First-principles data

| compound | case | functional | remark | result |
|---|---|---|---|---|
| adlayer of cod on Al/Cu-terminated θ-CuAl2(101) | 1.88 nm² cell, cod: 1,5-cyclooctadiene | rev-vdW-DF2 | not checked against measurements | mean adsorption energy per adsorbate at 0.5 per nm² (negative values mean binding) -0.53 eV; mean adsorption energy per adsorbate at 1.6 per nm² (negative values mean binding) -0.70 eV; mean adsorption energy per adsorbate at 2.1 per nm² (negative values mean binding) -0.72 eV; mean adsorption energy per adsorbate at 3.2 per nm² (negative values mean binding) -0.62 eV |
| AlCl(ads) on RuAl(110), mixed Al–Ru termination | 1.01 nm² cell | optB88-vdW//rev-vdW-DF2 | not checked against measurements | mean adsorption energy per adsorbate at 1.0 per nm² (negative values mean binding) -2.95 eV; mean adsorption energy per adsorbate at 7.9 per nm² (negative values mean binding) -3.36 eV; mean adsorption energy per adsorbate at 8.9 per nm² (negative values mean binding) -3.23 eV; mean adsorption energy per adsorbate at 9.9 per nm² (negative values mean binding) -3.10 eV; mean adsorption energy per adsorbate at 10.9 per nm² (negative values mean binding) -2.83 eV; mean adsorption energy per adsorbate at 11.8 per nm² (negative values mean binding) -2.59 eV |
| adsorbed C2H4 on the (100) surface of iridium | 1.19 nm² cell | optB88-vdW//rev-vdW-DF2 | - | mean adsorption energy per adsorbate at 5.9 per nm² (negative values mean binding) -1.35 eV; mean adsorption energy per adsorbate at 6.7 per nm² (negative values mean binding) -1.26 eV |
| an adlayer of NO on Al-terminated Ni2Al3(10-11) | 1.21 nm² cell | r2SCAN+rVV10//rev-vdW-DF2 | not checked against measurements; the surface itself rearranges; at best metastable in rev-vdW-DF2; may be too high, as it was run without spin | mean adsorption energy per adsorbate at 5.8 per nm² (negative values mean binding) -4.04 eV |